formula & symmetry & case & functional & remark & result & experiment \\
\hline
Pca2_1 ZrO₂ (010) slab in vacuum (4 cation layers) & - & polar axis c, bare & PBEsol on r²SCAN+rVV10 geometries & not checked against measurements; it may have no barrier to the lower form; only metastable & surface energy (mean of both faces) 1.69 J/m2; energy relative to the bulk monoclinic (P21/c) phase 759.7 meV per cation; magnitude of the difference between its faces' vacuum levels 0.00 eV & - \\
free-standing (011) slab of monoclinic (P21/c) Hf₀.₅Zr₀.₅O₂ with 8 cation layers & - & Hf and Zr in alternate planes, with 1 × (3 O replaced by 2 N) on each face per 38 Å² cell & HSE06 on r²SCAN+rVV10 geometries & not checked against measurements & surface energy (mean of both faces, relative to the crystal and free NH3 and H2O at 0 K) 3.41 J/m2; energy relative to the bulk monoclinic (P21/c) phase and free NH3 and H2O at 0 K 1000.4 meV per cation; energy change from the bare film (per 3 O replaced by 2 N, taking up NH3 and giving off H2O, negative if favorable) 4.379 eV; magnitude of the difference between its faces' vacuum levels 0.04 eV; change in ionisation energy from the bare film (from the bulk band edge, mean of both faces) -1.07 eV & - \\
free-standing θ-Al₂O₃(010) slab (C2/m) with 10 cation layers & - & indexed on a 11.8 × 2.9 × 5.6 Å cell, with 3 H2O taken up on each face per 64 Å² cell & LDA on r²SCAN+rVV10 geometries & the same calculation in r2SCAN+rVV10 missed its lab check & surface energy (mean of both faces, relative to the crystal and free H2O at 0 K) 0.35 J/m2; energy change from the bare film (per H2O taken up, negative if favorable) -2.218 eV & - \\
Co(303̄1) surface & P6₃/mmc, hexagonal & unreconstructed, terrace ending in a close pair of planes, vicinal to (10-10), lowest-energy edge termination in PBEsol, whose least coordinated atom is Co with 8 neighbours & RPBE on rescaled PBEsol geometries & not checked against measurements & surface energy 2.11 J/m2 & Co (Fm-3m): mean surface energy = 1.95 J/m² (solid at melting point) \\
a free-standing (11-20) film of 8 cation layers cut from hexagonal (P-3m1) La2O3 & - & indexed on a 3.9 × 3.9 × 6.1 Å cell, with 2 H2O taken up on each face per 41 Å² cell & r²SCAN on r²SCAN+rVV10 geometries & the same calculation in r2SCAN+rVV10 missed its lab check & surface energy (mean of both faces, relative to the crystal and free H2O at 0 K) -0.11 J/m2; energy change from the bare film (per H2O taken up, negative if favorable) -1.599 eV & - \\
substrate-free HfO₂ film 8 cation layers thick, cut parallel to the (201) plane of the antipolar Pbca crystal & - & indexed on a 10.0 × 5.2 × 5.0 Å cell, with 6 H2O taken up on each face per 74 Å² cell & LDA on r²SCAN+rVV10 geometries & the same calculation in r2SCAN+rVV10 missed its lab check & surface energy (mean of both faces, relative to the crystal and free H2O at 0 K) -0.44 J/m2; energy change from the bare film (per H2O taken up, negative if favorable) -1.768 eV & - \\
a free-standing (110) film of 10 cation layers cut from rock salt (Fm-3m) AlN & - & 2×2 cell, with 2 H2O taken up on each face per 46 Å² cell & r²SCAN on r²SCAN+rVV10 geometries & the same calculation in r2SCAN+rVV10 missed its lab check & surface energy (mean of both faces, relative to the crystal and free H2O at 0 K) 0.30 J/m2; energy change from the bare film (per H2O taken up, negative if favorable) -4.655 eV & - \\
TiN & Fm-3m & Ti-ended (111) surface, unreconstructed & PBEsol & not checked against measurements & surface energy (chemical potentials midway between the pure elements' limits) 3.88 J/m2 & - \\
a free-standing (0001) film of 6 cation layers cut from wurtzite (P63mc) ZnO & - & 2×2 cell, with 1 × (O²⁻ added on the positive face and O²⁻ taken off on the negative face) per 36 Å² cell & r²SCAN on r²SCAN+rVV10 geometries & not checked against measurements; unsure, as the film's gap is nearly or fully closed in r2SCAN+rVV10 & surface energy (mean of both faces) 1.59 J/m2; energy relative to the bulk wurtzite (P63mc) phase 298.8 meV per cation; vacuum level at the polarization's positive face minus that at its negative face 0.13 eV & - \\